Simulation summary

| Compound | Space group | System | Functional | Remark | Result |
|---|---|---|---|---|---|
| WSiGe | Pmmn | As_Ge defect, 1/8 substitution | PBE | - | lattice constant a 3.284 Å; lattice constant b 8.081 Å; lattice constant c 6.599 Å; mean distance from the doped site to its 10 nearest neighbours 2.722 Å; change in volume per atom 0.316 % |
| (110) AgPS3 surface | C2/m | slab thickness = 17.0 Å | PBE | - | electron affinity 4.32 eV |
| MgZnAl4O8 | I-4m2 | In_Al defect, 1/8 substitution | PBEsol | doubtful | substitution energy 4.60 eV |
| B3N2P | P3m1 | - | PBEsol | - | lattice constant a 2.763 Å; lattice constant c 6.936 Å; density 3.310 g/cm³; mean distance to the nearest neighbour 1.620 Å; shortest distance between two atoms 1.558 Å |